HSE06 + a hydrogenic model with r2SCAN's band mass gives substitutional Ga on the Cd site (Ga_Cd) in wurtzite CdS in P63mc, hexagonal (remark: this method missed its lab check) a (+1/0) defect level above the top of the valence band of 2.20 eV and a (+1/0) defect level below the bottom of the conduction band of 0.03 eV. When CdS (P63mc) is measured, the defect level below the conduction band is 33.1 meV (for Ga, donor, Cd site) and the defect level below the conduction band is 0.03 eV (single crystal, for Ga, donor).
HSE06+rVV10 on r2SCAN+rVV10 geometries predicts that one Re atom on free-standing pristine graphene (remark: not checked against measurements; assumes that the spin changes freely) has a permeation barrier across the sheet, referenced to the landing site of 6.29 eV.
DFT-r2SCAN gives an O atom (bonded to 1 In and 3 Zn; 3.56 Å from the defect) at interstitial H (charge -1; as a hydroxyl; nearest metals Ga at 2.4 Å, Zn at 2.5 Å, In at 3.1 Å, Ga at 3.4 Å and Zn at 3.7 Å) in a-InGaZnO (In:Ga:Zn = 1:3:2) (remark: such values missed their lab check; a learned potential made the glass; it may ionize in a larger cell; metals trap two of the electrons, and in HSE06 such forms are almost never as stable as charge +1) a nuclear quadrupole coupling constant C_Q of ¹⁷O of -2.78 MHz and a quadrupole asymmetry parameter η of 0.49.
HSE06 on r2SCAN geometries predicts that a Zn atom (neighbours O at 1.84, 1.92 and 1.93 Å; nearest metal Ga at 3.06 Å; 2.03 Å from the defect) at an O vacancy (charge +1; the missing O was bonded to 1 In, 1 Ga and 1 Zn; nearest metals Ga at 1.9 Å, Zn at 2.0 Å, In at 2.9 Å, Ga at 3.1 Å and Ga at 3.2 Å) in amorphous In-Ga-Zn oxide (In:Ga:Zn = 1:2:1) (remark: not checked against measurements; a learned potential made the glass; the isotropic part lacks core polarization; this form is never the stable one in HSE06) has a Fermi contact term a_iso for ⁶⁷Zn of 44.2 MHz, a ⁶⁷Zn HFC tensor principal value of least magnitude of 37.4 MHz, an intermediate-magnitude principal value of the ⁶⁷Zn hyperfine tensor of 39.4 MHz and a principal ⁶⁷Zn HFCC (largest in magnitude) of 55.7 MHz.
DFT-r2SCAN gives an O atom (neighbours Ga at 1.91 Å (which has 4 O), In at 1.99 Å (4 O), In at 2.04 Å (5 O); 2.8 Å from the defect) at an O vacancy holding one H (charge +1; as H on metal; the missing O was bonded to 2 In and 1 Ga; nearest metals Ga at 1.8 Å, In at 2.3 Å, In at 2.7 Å, Zn at 3.2 Å and In at 3.5 Å) in low-density amorphous InGaZnO4 (4.75 g/cm³) (remark: not checked against measurements; a learned potential made the glass; without the cell's charged background, about 0.2 eV higher per unit of positive charge; with the core hole its sign may differ) an O 1s XPS binding energy shift (initial-state approximation) referenced to the mean of all O sites in the defect-free film of 0.25 eV and an initial-state O 1s core-level binding energy shift relative to the same atom in the defect-free structure of 0.36 eV.
DFT-HSE06 gives the O–Ti complex (O_i–Ti_Hf) in monoclinic HfO2 in P21/c, monoclinic (minimum-energy configuration at every charge state) (remark: the supercell may bias an open shell's anisotropy; not checked against measurements) an ε(+1/0) − E_VBM at ΔV/V = -1.5% (hydrostatic) of 1.131 eV, an ε(+1/0) − E_VBM at ΔV/V = +1.5% (hydrostatic) of 1.329 eV, a defect level E(+1/0) − Ev, (001) biaxial strain of -2% of 1.260 eV, a defect level E(+1/0) − Ev, (001) biaxial strain of +2% of 1.290 eV, an ε(+1/0) − E_VBM under [100] uniaxial stress at -1% strain of 1.181 eV and an ε(+1/0) − E_VBM under [100] uniaxial stress at +1% strain of 1.292 eV.
CCSD(T)//ωB97X-D3(BJ) predicts that the splitting of a free RhI2 molecule into neutral RhI and I fragments (remark: not checked against measurements; a ground state's spin is unsure) has an energy required to break the bond at T = 0 K of 1.98 eV.
r2SCAN+rVV10 gives hexafluorobutadiene adsorbed on a free monolayer of h-BN (intact molecule, surface coverage 0.74 nm^-2) a nearest nonbonded approach of adsorbate C to surface B of 3.17 angstrom.
rev-vdW-DF2 on r2SCAN+rVV10 geometries predicts that the reaction Si-N + H2O → Si-OH + H-N of one molecule with one Si-N bond in silicon-rich amorphous SiN:H network in which H makes up 13% of the atoms (Si52N56H16 cell) (at one 1.81 Å bond picked for a low product, with the attacked Si bonded to 1 H, 2 N and 1 Si, and the leaving N to 3 Si at angles of 107° and 133° to the bond) (remark: not checked against measurements; the glass is a bond-switching model; includes a lasting rearrangement of the glass) has an insertion energy of the intact molecule from the gas phase to a site beside the bond in the empty glass of -0.34 eV.
r2SCAN with a full core hole gives an O atom (neighbours In at 2.07 Å (which has 5 O), In at 2.08 Å (6 O), In at 2.10 Å (5 O); 2.94 Å from the defect) at an O vacancy (charge +2; the missing O was bonded to 3 In; nearest metals In at 2.4 Å, In at 2.6 Å, In at 2.8 Å, In at 3.8 Å and In at 3.9 Å) in am-In2O3 (1 eV broadening, energies calibrated against the measured ZnO peak) (remark: such values missed their lab check; a learned potential made the glass) an O K-edge absorption onset at a cross section of 0.25 Mb of 530.95 eV, a centroid energy of the O K-edge absorption spectrum between 528 and 548 eV of 538.24 eV, an oxygen K-edge absorption peak energy (1st of 3 peaks) of 532.6 eV, an O K-edge absorption peak energy (2nd of 3 peaks) of 535.7 eV and an O K-edge absorption peak energy (3rd of 3 peaks) of 539.6 eV.
r2SCAN with HSE06 band edges gives interstitial Ta (Ta_i) in zinc-blende GaP (best-case growth conditions for incorporation, μ_Ta = -1 eV with the elemental standard state as zero) (remark: a lower state may be missing; not checked against measurements) a formation energy E_f of the defect with charge +2 for a Fermi level at the top of the valence band of 3.17 eV, a formation energy E_f of the defect with charge +1 for a Fermi level at the top of the valence band of 4.11 eV, a formation energy E_f of the defect with charge 0 for a Fermi level at the top of the valence band of 5.52 eV, a formation energy E_f of the defect with charge -1 for a Fermi level at the top of the valence band of 7.38 eV and an energy of defect formation with the Fermi level at the gap centre of 5.24 eV.
r2SCAN+rVV10 predicts that Si0.5Ge0.5(100)-(2×1), with one H on each dimer atom, after replacing 3.3 H per nm² by Br (1.23 nm² cell) (remark: one random arrangement of the alloy) has a broken backbonds per supercell of 0.0.